N_O + F near the interface of amorphous SiO<sub>2</sub> on amorphous InGaZnO<sub>4</sub> (6.5 angstroms inside the InGaZnO<sub>4</sub> (amorphous) from interface 1) was studied in hybrid DFT (HSE06) (remark: one site in one model; includes a wider rearrangement of the stack; a lower state of another sort isn't counted; an unsure charge correction; not checked against measurements), where its binding energy (positive if bound) relative to interstitial F 5.1 Å into the amorphous InGaZnO<sub>4</sub>, Fermi level at mid-gap of amorphous InGaZnO<sub>4</sub> equals 0.87 eV.